Computed values

## reaction Ru(PhEt)(chd)* → Ru(chd)* + PhEt* on Ru(0001) precovered with 3.8 NH per nm², 1.59 nm² cell, PhEt: ethylbenzene, chd: 1,3-cyclohexadiene
rev-vdW-DF2 results
remark: this method missed its lab check on clean surfaces' barriers
reaction barrier measured from the adsorbed reactant: 1.15 eV

## SiH2Cl2* → SiH2Cl* + Cl* on Co/Si-terminated CoSi(100) with 1.9 (EtCp) per nm² already adsorbed, 1.56 nm² cell
rev-vdW-DF2 results
remark: this method missed its lab check on clean surfaces' barriers; it may split as it lands; the barrier may be too high, as the path starts above the reactants' lowest state
reaction barrier measured from the adsorbed reactant: 0.68 eV

## oxygen transfer to the surface (MoO2Br2* → MoOBr2* + O*) on tetragonal MoSi2(112) with Si termination and an initial Si adatom density of 16.9 nm⁻², 1.24 nm² cell
optB88-vdW//rev-vdW-DF2 results
remark: the same calculation in rev-vdW-DF2 missed its lab check on clean surfaces' barriers; the surface itself rearranges; the layer rearranges into a lower form than its reference; the layer has a lower arrangement that the search missed; the barrier may be too high, as the path starts above the reactants' lowest state; counts from the reactant's rearranged layer; the top may be too high, as its layer is in a higher form than the reactant's
reaction barrier measured from the adsorbed reactant: 0.54 eV

## CH3NC(CH3)NCH* → CH3NC(CH3)N* + CH* on Al-terminated NiAl(100)
r2SCAN+rVV10//rev-vdW-DF2 results
remark: the same calculation in rev-vdW-DF2 missed its lab check
reaction barrier measured from the adsorbed reactant: 0.61 eV

## reaction Rh(CH2CHCHCH2)(Cp)* → Rh(Cp)* + CH2CHCHCH2* on Rh(111) precovered with 10.2 O per nm², 1.57 nm² cell
r2SCAN+rVV10//rev-vdW-DF2 results
remark: the same calculation in rev-vdW-DF2 missed its lab check on clean surfaces' barriers; an adsorbate's ring lies on the surface, and has nearly left its metal; DFT didn't follow the whole path; the slab's lower magnetic state isn't used
reaction barrier measured from the adsorbed reactant: 1.70 eV

## the reaction CH3CHCHC* → CH2CHCHC* + H* on Al/Cu-terminated η2-CuAl(001) (axes b < c < a)
r2SCAN+rVV10//rev-vdW-DF2 results
remark: the same calculation in rev-vdW-DF2 missed its lab check
reaction barrier measured from the adsorbed reactant: 1.17 eV

## the reaction CoCp(CO)2* → Co(CO)2* + (Cp)* on Co(0001)
r2SCAN+rVV10//rev-vdW-DF2 results
remark: the same calculation in rev-vdW-DF2 missed its lab check; its magnetic state may differ from rev-vdW-DF2's; the path may rise further; only an estimate, as no saddle converged
reaction barrier measured from the adsorbed reactant: 1.29 eV
E_a,app (from the gas-phase reactant): -1.41 eV

## N2O* → N2* + O* on Mo(110) precovered with 10.7 O/nm², 1.12 nm² cell
rev-vdW-DF2 results
remark: this method missed its lab check on clean surfaces' barriers; the layer rearranges into a higher form than its reference, and a lower one may exist; an adsorbed state may be short-lived; it may split as it lands; the layer has a lower arrangement that the search missed
reaction barrier measured from the adsorbed reactant: 0.11 eV

## bond-breaking step that turns adsorbed CH3 into adsorbed CH2 plus hydrogen adatom on Si/Ti-terminated Ti5Si3(0001)
r2SCAN+rVV10//rev-vdW-DF2 results
remark: the same calculation in rev-vdW-DF2 missed its lab check; run without spin, with rev-vdW-DF2's change with spin added; the program warned about an electronic state
reaction barrier measured from the adsorbed reactant: 1.12 eV

## the reaction AlH(CH3)2Cl* → Al(CH3)2Cl* + H* on Al/Ru-terminated RuAl(110)
optB88-vdW//rev-vdW-DF2 results
remark: the same calculation in rev-vdW-DF2 missed its lab check; the saddle is mainly another motion than the bond's breaking; further bonds break past the saddle
reaction barrier measured from the adsorbed reactant: 0.02 eV

## the reaction AlH(CH3)2* → AlH(CH3)* + CH3* on Al/Sc-terminated Al3Sc(111) precovered with 10.3 Sc per nm², 1.16 nm² cell
optB88-vdW//rev-vdW-DF2 results
remark: the same calculation in rev-vdW-DF2 missed its lab check on clean surfaces' barriers; the program warned about an electronic state; it may split as it lands; further bonds break past the saddle
reaction barrier measured from the adsorbed reactant: 0.20 eV

## dissociation of adsorbed CH3OH into CH3O* and H* on Ir(111) bearing 1.9 hexafluoroacetylacetonate per nm², 1.61 nm² cell, hfac: hexafluoroacetylacetonate
RPBE//rev-vdW-DF2 results
remark: the barrier may be too high, as the path starts above the reactants' lowest state; the reactant is unbound in this method, so this means little
reaction barrier measured from the adsorbed reactant: 1.20 eV

## Al(N(CH3)2)F* → AlF* + N(CH3)2* on the Al-terminated Ni2Al3(10-11) surface
rev-vdW-DF2 results
remark: this method missed its lab check
reaction barrier measured from the adsorbed reactant: 0.79 eV

## reaction Al(N(CH3)2)F2* → Al(N(CH3)2)F* + F* on Al-terminated D023-ZrAl3(110)
optB88-vdW//rev-vdW-DF2 results
remark: the same calculation in rev-vdW-DF2 missed its lab check
reaction barrier measured from the adsorbed reactant: 0.49 eV
E_a,app (from the gas-phase reactant): -2.20 eV

## SiCl2F* → SiClF* + Cl* on the Si-terminated Mo5Si3(110) surface
RPBE//rev-vdW-DF2 results
reaction barrier measured from the adsorbed reactant: 0.16 eV

## the reaction SiH3N(CH3)2* → N(CH3)2* + SiH3* on Si-terminated PtSi(011) (axes b < a < c) precovered with 3.8 CH2CHCH2 per nm², 1.58 nm² cell
rev-vdW-DF2 results
remark: this method missed its lab check on clean surfaces' barriers
reaction barrier measured from the adsorbed reactant: 0.36 eV